First-principles data

At the vdW-DF2 level, Ru(0001) with adsorbed HBr and no other surface species or termination layer (associative (non-dissociative) adsorption at 0.99 nm⁻²) (remark: the same calculation in r2SCAN+rVV10 missed its lab check; at best metastable, as a reacted form is lower in r2SCAN+rVV10) shows an adsorbate binding energy E<sub>b</sub> (more negative = stronger binding) of -0.26 eV.
According to ωB97M-V//r2SCAN+rVV10, AsMe3 adsorbed on α-cristobalite SiO2(101) with 4.9 single silanols per nm² (associative (non-dissociative) adsorption at 0.61 nm⁻²) (remark: the same calculation in r2SCAN+rVV10 missed its lab check) has an adsorbate binding energy E<sub>b</sub> (more negative = stronger binding) of -0.56 eV.
According to optB88-vdW//rev-vdW-DF2, Ni(PF<sub>3</sub>)<sub>4</sub> adsorbed on the Ni/Si-terminated NiSi(111) surface (remark: the same calculation in rev-vdW-DF2 missed its lab check) has an adsorption energy ΔE<sub>ads</sub> (exothermic negative) of -0.73 eV and a ΔE<sub>f</sub> [Ni(s), HF(g), PH<sub>3</sub>(g), H<sub>2</sub>(g) reference] of -8.79 eV.
At the rev-vdW-DF2//r2SCAN+rVV10 level, SiMe3(NHSiMe3) adsorbed on hydroxylated bixbyite Y2O3(111), with 3.1 bridging OH per nm² (associative (non-dissociative) adsorption at 0.52 nm⁻²) (remark: not checked against measurements) shows an adsorbate binding energy E<sub>b</sub> (more negative = stronger binding) of -0.81 eV.
At the RPBE//rev-vdW-DF2 level, Sc(acac)3 adsorbed on Sc/Si-terminated ScSi(010) (axes c < a < b) (acac: acetylacetonate) (remark: the same calculation in rev-vdW-DF2 missed its lab check; the program warned about an electronic state) shows an adsorption energy ΔE<sub>ads</sub> (exothermic negative) of -2.20 eV and a ΔE<sub>f</sub> [Sc(s), CH<sub>4</sub>(g), H<sub>2</sub>O(g), H<sub>2</sub>(g) reference] of 10.84 eV.
At the ωB97M-V//r2SCAN+rVV10 level, HF adsorbate on non-crystalline InGaZnO<sub>4</sub> with an areal density of 6.9 OH groups per nm² (associative (non-dissociative) adsorption at 0.86 nm⁻²) (remark: not checked against measurements; one small patch, and a learned potential made the glass; the surface is metastable, as it has a lower form; at best metastable, as a reacted form is lower in r2SCAN+rVV10; a bond of the surface opens) shows an adsorbate binding energy E<sub>b</sub> (more negative = stronger binding) of -0.83 eV.
At the rev-vdW-DF2//r2SCAN+rVV10 level, AlEt3 adsorbed on amorphous Al2O3 with 7.2 F per nm² (coverage 0.90 per nm², intact) (remark: not checked against measurements; partly dissociated, with a bond stretched by over 18%; one small patch, and a learned potential made the glass; counts from the monomer, though the vapour can be largely dimers; the surface is metastable, as it has a lower form; a bond of the surface opens) shows an adsorbate binding energy E<sub>b</sub> (more negative = stronger binding) of -1.57 eV.
According to optB88-vdW//rev-vdW-DF2, SiBr<sub>3</sub>CH<sub>3</sub> on Si-terminated C54-TiSi<sub>2</sub>(111) (remark: the same calculation in rev-vdW-DF2 missed its lab check) has an adsorption energy ΔE<sub>ads</sub> (exothermic negative) of -0.60 eV and a formation energy (gas-phase reference states: CH<sub>4</sub>, SiH<sub>4</sub>, HBr, H<sub>2</sub>) of -2.92 eV.
According to RPBE-D3//r2SCAN+rVV10, InMe3 adsorbed on Si(100)-(2×1), with one H on each dimer atom (associative (non-dissociative) adsorption at 0.85 nm⁻²) (remark: not checked against measurements; at best metastable, as a reacted form is lower in r2SCAN+rVV10) has an adsorbate binding energy E<sub>b</sub> (more negative = stronger binding) of -0.41 eV.
According to r2SCAN+rVV10, BF<sub>3</sub> on F-terminated monoclinic HfO<sub>2</sub>(-111), 18.3 F per nm² (associative (non-dissociative) adsorption at 0.76 nm⁻²) (remark: not checked against measurements; the surface is metastable, as it has a lower form; a bond of the surface opens) has an adsorbate binding energy E<sub>b</sub> (more negative = stronger binding) of -0.67 eV.
At the RPA@PBEsol//r2SCAN+rVV10 level, SiH4 adsorbed on hydroxylated anatase TiO2(001), with 4.7 terminal OH per nm² (coverage 0.78 per nm², intact) (remark: not checked against measurements; the real surface's reconstruction is left out) shows an adsorbate binding energy E<sub>b</sub> (more negative = stronger binding) of -0.20 eV.
According to optB88-vdW//rev-vdW-DF2, adsorbed Al(C<sub>2</sub>H<sub>5</sub>)<sub>3</sub> on the aluminum-terminated (001) surface of θ-phase CuAl<sub>2</sub> precovered by 8.2 chlorine atoms per square nanometer (1.46 nm² of surface per periodic cell) (remark: the same calculation in rev-vdW-DF2 missed its lab check on clean surfaces; the surface itself rearranges) has an adsorption energy ΔE<sub>ads</sub> (exothermic negative) of -0.85 eV.
At the rev-vdW-DF2 level, RuO<sub>4</sub> on p(2×1)-O/Mo(110), 0.5 ML O in threefold hollows (associative (non-dissociative) adsorption at 0.89 nm⁻²) (remark: not checked against measurements; partly dissociated, with a bond stretched by over 18%; at best metastable, as a reacted form is lower in r2SCAN+rVV10; a bond of the surface opens) shows an adsorbate binding energy E<sub>b</sub> (more negative = stronger binding) of -5.82 eV.
According to ωB97M-V//r2SCAN+rVV10, adsorbed CF<sub>4</sub> on β-Si<sub>3</sub>N<sub>4</sub>(0001) terminated with 6.0 F plus 6.0 NH per nm² (associative (non-dissociative) adsorption at 0.67 nm⁻²) (remark: not checked against measurements) has an adsorbate binding energy E<sub>b</sub> (more negative = stronger binding) of -0.26 eV.
According to ωB97M-V//r2SCAN+rVV10, CoCp(CO)2 adsorbed on a free monolayer of MoS2 (associative (non-dissociative) adsorption at 0.72 nm⁻²) (remark: not checked against measurements) has an adsorbate binding energy E<sub>b</sub> (more negative = stronger binding) of -0.61 eV.
According to rev-vdW-DF2//r2SCAN+rVV10, NH<sub>2</sub> on Ge(100)-(2×1) with each dimer atom capped by a single H (associative (non-dissociative) adsorption at 0.78 nm⁻²) (remark: not checked against measurements; at best metastable, as a reacted form is lower in r2SCAN+rVV10; a bond of the surface opens) has an adsorbate binding energy E<sub>b</sub> (more negative = stronger binding) of -1.40 eV.
At the rev-vdW-DF2 level, ethanol vapor adsorbed on unpassivated Cu(100) (associative (non-dissociative) adsorption at 0.99 nm⁻²) (remark: the same calculation in r2SCAN+rVV10 missed its lab check) shows an adsorbate binding energy E<sub>b</sub> (more negative = stronger binding) of -0.55 eV.
According to r2SCAN+rVV10, SiMe3(NEt2) adsorbed on hydroxylated monoclinic ZrO2(-111), with 4.5 bridging OH per nm² (associative (non-dissociative) adsorption at 0.75 nm⁻²) (remark: not checked against measurements) has an adsorbate binding energy E<sub>b</sub> (more negative = stronger binding) of -0.92 eV.
According to rev-vdW-DF2, adsorbed MoO<sub>2</sub>Cl on Si-terminated Mo<sub>3</sub>Si(110) (remark: this method missed its lab check) has an adsorption energy ΔE<sub>ads</sub> (exothermic negative) of -4.31 eV and a ΔE<sub>f</sub> [Mo(s), HCl(g), H<sub>2</sub>O(g), H<sub>2</sub>(g) reference] of -2.53 eV.
At the RPBE//rev-vdW-DF2 level, NH<sub>3</sub> adsorbed on the (111) face of iridium with an existing adlayer of 3.1 acac/nm² (1.61 nm² cell, acac: acetylacetonate) (remark: the same calculation in rev-vdW-DF2 missed its lab check on clean surfaces; the layer rearranges into a higher form than its reference, and a lower one may exist; the layer has a lower arrangement that the search missed; the search may have missed a lower arrangement of the layer) shows an adsorption energy ΔE<sub>ads</sub> (exothermic negative) of 0.05 eV.
At the RPBE-D3//r2SCAN+rVV10 level, AlMe3 adsorbed on bare β-Ga2O3(010) (coverage 0.73 per nm², intact) (remark: not checked against measurements; partly dissociated, with a bond stretched by over 18%; counts from the monomer, though the vapour can be largely dimers; the surface is metastable, as it has a lower form; at best metastable, as a reacted form is lower in r2SCAN+rVV10) shows an adsorbate binding energy E<sub>b</sub> (more negative = stronger binding) of -2.09 eV.
According to r2SCAN+rVV10//rev-vdW-DF2, SiBr<sub>3</sub>Cl(ads) on Si-terminated WSi<sub>2</sub>(112), tetragonal phase (remark: the same calculation in rev-vdW-DF2 missed its lab check) has an adsorption energy ΔE<sub>ads</sub> (exothermic negative) of -0.53 eV and a formation energy (gas-phase reference states: HCl, SiH<sub>4</sub>, HBr, H<sub>2</sub>) of -3.71 eV.
According to r2SCAN+rVV10, ZrCl4 adsorbed on bare Ti(0001) (coverage 0.84 per nm², intact) (remark: this method missed its lab check; partly dissociated, with a bond stretched by over 18%; may include a change of the slab's magnetic state; the slab's magnetism is unchecked; the slab's magnetism is probably much exaggerated; at best metastable, as a reacted form is lower in r2SCAN+rVV10) has an adsorbate binding energy E<sub>b</sub> (more negative = stronger binding) of -4.84 eV.
According to optB88-vdW//rev-vdW-DF2, CpH adsorbed on Si-terminated PtSi(011) (axes b < a < c) (remark: the same calculation in rev-vdW-DF2 missed its lab check) has an adsorption energy ΔE<sub>ads</sub> (exothermic negative) of -2.17 eV and a ΔE<sub>form</sub> (ref. CH<sub>4</sub>(g) and H<sub>2</sub>(g)) of 3.80 eV.
At the RPBE//rev-vdW-DF2 level, adsorbed SiF<sub>2</sub>I<sub>2</sub> on Si-terminated CoSi<sub>2</sub>(111) (remark: the same calculation in rev-vdW-DF2 missed its lab check) shows an adsorption energy ΔE<sub>ads</sub> (exothermic negative) of 0.23 eV and a formation energy (gas-phase reference states: HF, SiH<sub>4</sub>, HI, H<sub>2</sub>) of -3.13 eV.
According to rev-vdW-DF2//r2SCAN+rVV10, Hf(OiPr)4 adsorbed on bare Cu2O(111) (coverage 0.81 per nm², intact) (remark: not checked against measurements; counts from the monomer, though the vapour can be largely dimers) has an adsorbate binding energy E<sub>b</sub> (more negative = stronger binding) of -3.29 eV.
According to rev-vdW-DF2, Al(C<sub>2</sub>H<sub>5</sub>)<sub>3</sub> adsorbed on the Al/Rh-terminated RhAl(110) surface (remark: this method missed its lab check) has an adsorption energy ΔE<sub>ads</sub> (exothermic negative) of -1.74 eV and an energy of formation from Al(s), CH<sub>4</sub>(g) and H<sub>2</sub>(g) of 2.67 eV.
At the r2SCAN+rVV10 level, HNMe2 adsorbed on bare α-MoO3(010) (coverage 0.77 per nm², intact) (remark: the gap nearly closes, so it's sensitive to the cell and method) shows an adsorbate binding energy E<sub>b</sub> (more negative = stronger binding) of -0.45 eV.